[MACE-MPA-0 (machine-learned potential)] Mg2SnZnO4 (P2/m) (remark: without LO-TO splitting): highest phonon wavenumber at q = 0 (without LO–TO splitting) = 498 cm^-1
[rVV10] C6H4F4Br2P2 (P-1) (remark: without LO-TO splitting): highest phonon wavenumber at q = 0 (without LO–TO splitting) = 3071 cm^-1
[PET-OMat-S (machine-learned potential)] Al4Pd5La (P4/mmm) (remark: without LO-TO splitting): highest phonon wavenumber at q = 0 (without LO–TO splitting) = 306 cm^-1
[rigid-ion Morse (force field)] Sc2SiO5 (Pnma) (remark: without LO-TO splitting): highest phonon wavenumber at q = 0 (without LO–TO splitting) = 1000 cm^-1